| Compound | Symmetry | Functional | Magnetization M [Bohr magnetons per atom] |
|---|---|---|---|
| TlI | R-3 | r²SCAN+rVV10 | 0.00 |